When monolayer boron phosphide on a polar monolayer of α-In2Se3-type Ga2Se3 (2×2 on √3×√3 cells, rotated by 30°, the polar layer strained to fit, as the polar layer's dipole switches from away from boron phosphide to toward it) is calculated with HSE06-D3(BJ) on r2SCAN+rVV10 geometries (remark: not checked against measurements), the energy change per unit area is 1.01 meV/Å^2 and the variation of the out-of-plane electrostatic potential step Δφ (upper vacuum minus lower vacuum) is 2.662 V.